DFT results

| Compound | System | Method | Remark | Result |
|---|---|---|---|---|
| the reaction RuCl2(CO)3* → RuCl2(CO)2* + CO* on Ru/Si-terminated CsCl-type RuSi(110) precovered with 3.1 N(CH3)2 per nm² | 0.97 nm² cell | RPBE//rev-vdW-DF2 | the surface itself rearranges; the layer rearranges into a higher form than its reference, and a lower one may exist; further bonds break past the saddle | forward activation barrier from the adsorbed reactant 0.43 eV; E$_a$,app (from the gas-phase reactant) 0.23 eV; transition-state energy relative to that on the clean surface, both referenced to the gas phase 1.06 eV |
| CHC(C)NCCHN* dissociation into CHC(C)N* and CCHN* on the Co/Si-terminated CoSi$_2$(110) surface | - | RPBE//rev-vdW-DF2 | - | forward activation barrier from the adsorbed reactant 0.79 eV |